Crystal	Space group	System	Functional	D(E) averaged from about 0.4 eV below to about 0.4 eV above EF [states/eV per atom]
Ti2Pt9Zn	P4/mmm	neutral Pt vacancy (site 2 of 4), 24-atom cell	DFT (PBEsol)	0.509
TiTa3NbC5	Cm, monoclinic	-	MS0	0.284
La4Ni3Pb4	R3, rhombohedral	-	r2SCAN+SOC	0.686
Ir2PtCuAl8	P422	neutral Ir vacancy (next to 8 Al and 2 Cu), 24-atom cell	DFT (LDA)	0.405